DFT results

NiSiZr (Pnma) / PBE / ΔE$_f$ -0.92 eV atom⁻¹
CdS$_2$Zn (P3m1) / PBE+D3(BJ) / ΔE$_f$ -0.78 eV atom⁻¹
CoNi$_4$Si$_{10}$ (R$\bar{3}$m) / SevenNet-0 (machine-learned potential) / ΔE$_f$ -0.40 eV atom⁻¹
InPb$_2$Se$_5$Y (Cmc2$_1$) / MACE-MPA-0 (machine-learned potential) / ΔE$_f$ -0.92 eV atom⁻¹